* neutral complex [Cu(C4H5NO4)(H2O)2] in water, square pyramidal, doublet, ligand bound by 1 amine N and 2 carboxyl O; ligand, in any protonation state: L-aspartate: ωB97M-V/SMD//B3LYP-D4 with no outer waters Cu charge in Knizia's intrinsic atomic orbital scheme 1.43 e, intrinsic atomic orbital charge on the L-aspartate ligand -1.62 e, mean net charge per inner-sphere water molecule in the intrinsic atomic orbital basis 0.09 e, max q_IAO(H) 0.440 e, spin population at the Cu center 0.76